r²SCAN shifted to the HSE06 gap with spin–orbit coupling gives Ag<sub>2</sub>AtF·H<sub>2</sub>O (P2<sub>1</sub>) a n<sub>∞</sub> of 2.35, an ε<sub>∞</sub> of 5.53, an index of refraction n for 589 nm light of 2.41, a birefringence Δn at long wavelengths of 0.538, an optical birefringence at 589 nm of 0.631 and a lowest photon energy with direct absorption coefficient α<sub>dir</sub> ≥ 1 μm⁻¹ of 1.14 eV.

r²SCAN+rVV10 shifted to the HSE06 gap predicts that CsTlZnCl<sub>4</sub> (P2<sub>1</sub>/m) has a n<sub>∞</sub> of 1.81, an ε<sub>∞</sub> of 3.29, an index of refraction n for 589 nm light of 1.85, a birefringence Δn at long wavelengths of 0.035, an optical birefringence at 589 nm of 0.039 and a V<sub>d</sub> of 31.

r²SCAN shifted to the HSE06 gap gives FeGeOS (Pca2<sub>1</sub>) a n<sub>∞</sub> of 2.54, an ε<sub>∞</sub> of 6.46, an index of refraction n for 589 nm light of 2.86, a birefringence Δn at long wavelengths of 0.228, an optical birefringence at 589 nm of 0.377 and a lowest photon energy with direct absorption coefficient α<sub>dir</sub> ≥ 1 μm⁻¹ of 2.32 eV.

r²SCAN+rVV10 shifted to the HSE06 gap predicts that CsMgRuCl<sub>6</sub> (P312) has a n<sub>∞</sub> of 1.75, an ε<sub>∞</sub> of 3.07, an index of refraction n for 589 nm light of 1.82, a birefringence Δn at long wavelengths of 0.027, an optical birefringence at 589 nm of 0.078 and a lowest photon energy with direct absorption coefficient α<sub>dir</sub> ≥ 1 μm⁻¹ of 2.20 eV.

r²SCAN+rVV10 shifted to the HSE06 gap gives Tl2TcI4Br2 (C2/m) a n<sub>∞</sub> of 2.57, an ε<sub>∞</sub> of 6.61, an index of refraction n for 589 nm light of 3.26, a birefringence Δn at long wavelengths of 0.135, an optical birefringence at 589 nm of 0.454 and a lowest photon energy with direct absorption coefficient α<sub>dir</sub> ≥ 1 μm⁻¹ of 2.01 eV.

r²SCAN shifted to the HSE06 gap gives Y<sub>3</sub>O<sub>2</sub>F<sub>5</sub> (Pnma) a n<sub>∞</sub> of 1.68, an ε<sub>∞</sub> of 2.84, an index of refraction n for 589 nm light of 1.70, a birefringence Δn at long wavelengths of 0.029, an optical birefringence at 589 nm of 0.030 and a V<sub>d</sub> of 68.

r²SCAN+rVV10 shifted to the HSE06 gap gives Cs<sub>2</sub>La<sub>4</sub>Cu<sub>4</sub>S<sub>9</sub> (C2/m) a n<sub>∞</sub> of 2.46, an ε<sub>∞</sub> of 6.06, an index of refraction n for 589 nm light of 2.69, a birefringence Δn at long wavelengths of 0.058, an optical birefringence at 589 nm of 0.137 and a lowest photon energy with direct absorption coefficient α<sub>dir</sub> ≥ 1 μm⁻¹ of 2.68 eV.

r²SCAN+U shifted to the HSE06 gap predicts that TlNiAsO<sub>4</sub> (R-3) has a n<sub>∞</sub> of 1.93, an ε<sub>∞</sub> of 3.73, an index of refraction n for 589 nm light of 1.98, a birefringence Δn at long wavelengths of 0.001, an optical birefringence at 589 nm of 0.002 and a V<sub>d</sub> of 26.

r²SCAN+rVV10 shifted to the HSE06 gap predicts that Ga(NO<sub>2</sub>)(NO<sub>3</sub>)<sub>4</sub> (C2) has a n<sub>∞</sub> of 1.66, an ε<sub>∞</sub> of 2.75, an index of refraction n for 589 nm light of 1.69, a birefringence Δn at long wavelengths of 0.080, an optical birefringence at 589 nm of 0.088 and a V<sub>d</sub> of 32.

r²SCAN+rVV10 shifted to the HSE06 gap predicts that Rb<sub>2</sub>BaPa<sub>2</sub>S<sub>7</sub> (I4/mmm) has a n<sub>∞</sub> of 2.34, an ε<sub>∞</sub> of 5.50, an index of refraction n for 589 nm light of 2.60, a birefringence Δn at long wavelengths of 0.054, an optical birefringence at 589 nm of 0.014 and a lowest photon energy with direct absorption coefficient α<sub>dir</sub> ≥ 1 μm⁻¹ of 2.65 eV.

r²SCAN shifted to the HSE06 gap predicts that PtO<sub>2</sub> (Pa-3) has a n<sub>∞</sub> of 3.26, an ε<sub>∞</sub> of 10.6, an index of refraction n for 589 nm light of 3.19, a lowest photon energy with direct absorption coefficient α<sub>dir</sub> ≥ 1 μm⁻¹ of 1.59 eV, a calculated absorption onset relative to the band gap of 0.35 eV and a lowest photon energy with direct absorption coefficient α<sub>dir</sub> ≥ 10 μm⁻¹ of 1.61 eV.

r²SCAN shifted to the HSE06 gap predicts that Sr2CuUS5 (Cmc21) has a n<sub>∞</sub> of 2.58, an ε<sub>∞</sub> of 6.63, an index of refraction n for 589 nm light of 2.73, a birefringence Δn at long wavelengths of 0.269, an optical birefringence at 589 nm of 0.374 and a lowest photon energy with direct absorption coefficient α<sub>dir</sub> ≥ 1 μm⁻¹ of 1.18 eV.

r²SCAN+rVV10 shifted to the HSE06 gap gives monoclinic Rb3Pm2TmSe6 (C2/m, monoclinic) a n<sub>∞</sub> of 2.27, an ε<sub>∞</sub> of 5.16, an index of refraction n for 589 nm light of 2.42, a birefringence Δn at long wavelengths of 0.116, an optical birefringence at 589 nm of 0.162 and a V<sub>d</sub> of 11.

r²SCAN+rVV10 shifted to the HSE06 gap predicts that AgPSe3F6 (C2/m) has a n<sub>∞</sub> of 2.01, an ε<sub>∞</sub> of 4.05, an index of refraction n for 589 nm light of 2.10, a birefringence Δn at long wavelengths of 0.194, an optical birefringence at 589 nm of 0.220 and a V<sub>d</sub> of 14.

r²SCAN+rVV10 shifted to the HSE06 gap predicts that C<sub>20</sub>H<sub>10</sub>Cl<sub>2</sub>N<sub>2</sub>O<sub>2</sub> (P-1) has a n<sub>∞</sub> of 2.10, an ε<sub>∞</sub> of 4.42, an index of refraction n for 589 nm light of 2.54, a birefringence Δn at long wavelengths of 0.875, an optical birefringence at 589 nm of 1.440 and a lowest photon energy with direct absorption coefficient α<sub>dir</sub> ≥ 1 μm⁻¹ of 2.18 eV.

r²SCAN shifted to the HSE06 gap with spin–orbit coupling predicts that YHAt<sub>2</sub> (P6<sub>3</sub>/mmc) has a n<sub>∞</sub> of 2.54, an ε<sub>∞</sub> of 6.47, an index of refraction n for 589 nm light of 2.78, a birefringence Δn at long wavelengths of 0.009, an optical birefringence at 589 nm of 0.031 and a lowest photon energy with direct absorption coefficient α<sub>dir</sub> ≥ 1 μm⁻¹ of 2.81 eV.

r²SCAN shifted to the HSE06 gap gives NaAg<sub>2</sub>YF<sub>6</sub> (C2/m) a n<sub>∞</sub> of 1.55, an ε<sub>∞</sub> of 2.41, an index of refraction n for 589 nm light of 1.57, a birefringence Δn at long wavelengths of 0.007, an optical birefringence at 589 nm of 0.008 and a V<sub>d</sub> of 60.

r²SCAN+rVV10 shifted to the HSE06 gap predicts that SrGa<sub>2</sub>Cl<sub>8</sub> (P2/c) has a n<sub>∞</sub> of 1.71, an ε<sub>∞</sub> of 2.92, an index of refraction n for 589 nm light of 1.73, a birefringence Δn at long wavelengths of 0.025, an optical birefringence at 589 nm of 0.027 and a V<sub>d</sub> of 44.

r²SCAN shifted to the HSE06 gap predicts that Li2In(HPO4)(PO4) (P21) has a n<sub>∞</sub> of 1.62, an ε<sub>∞</sub> of 2.62, an index of refraction n for 589 nm light of 1.63, a birefringence Δn at long wavelengths of 0.015, an optical birefringence at 589 nm of 0.016 and a V<sub>d</sub> of 73.

r²SCAN shifted to the HSE06 gap predicts that CuCdPdO4 (Imma) has a n<sub>∞</sub> of 2.51, an ε<sub>∞</sub> of 6.28, an index of refraction n for 589 nm light of 2.73, a birefringence Δn at long wavelengths of 0.129, an optical birefringence at 589 nm of 0.127 and a lowest photon energy with direct absorption coefficient α<sub>dir</sub> ≥ 1 μm⁻¹ of 2.61 eV.

r²SCAN+rVV10 shifted to the HSE06 gap predicts that Cs<sub>2</sub>Hg<sub>2</sub>Te<sub>2</sub>S (C2/m) has a n<sub>∞</sub> of 2.66, an ε<sub>∞</sub> of 7.09, an index of refraction n for 589 nm light of 2.95, a birefringence Δn at long wavelengths of 0.411, an optical birefringence at 589 nm of 0.502 and a lowest photon energy with direct absorption coefficient α<sub>dir</sub> ≥ 1 μm⁻¹ of 1.61 eV.

r²SCAN shifted to the HSE06 gap gives CuIrTaO6 (P42nm) a n<sub>∞</sub> of 3.52, an ε<sub>∞</sub> of 12.4, an index of refraction n for 589 nm light of 2.81, a birefringence Δn at long wavelengths of 0.535, an optical birefringence at 589 nm of 1.018 and a lowest photon energy with direct absorption coefficient α<sub>dir</sub> ≥ 1 μm⁻¹ of 1.53 eV.

r²SCAN+rVV10 shifted to the HSE06 gap gives Au<sub>4</sub>ICl<sub>3</sub> (Cmm2) a n<sub>∞</sub> of 2.38, an ε<sub>∞</sub> of 5.65, an index of refraction n for 589 nm light of 2.52, a birefringence Δn at long wavelengths of 0.117, an optical birefringence at 589 nm of 0.183 and a lowest photon energy with direct absorption coefficient α<sub>dir</sub> ≥ 1 μm⁻¹ of 3.09 eV.

r²SCAN+rVV10 shifted to the HSE06 gap predicts that MgPuBr4 (P2/m) has a n<sub>∞</sub> of 2.31, an ε<sub>∞</sub> of 5.36, an index of refraction n for 589 nm light of 1.57, a birefringence Δn at long wavelengths of 0.910, an optical birefringence at 589 nm of 1.066 and a lowest photon energy with direct absorption coefficient α<sub>dir</sub> ≥ 1 μm⁻¹ of 0.92 eV.